Calculated properties

Formula	Case	Theory	d(H–Ga) for the nearest Ga atom among the neighbours of H and of its original site [angstrom]	Interatomic distance from H to each of its 2nd to 4th nearest Ga among the neighbours of H and of its original site [angstrom]
cubic GaAs	hydrogen incorporated on the arsenic sublattice, charge state +2, H relaxed off-center	r²SCAN	1.62	3.23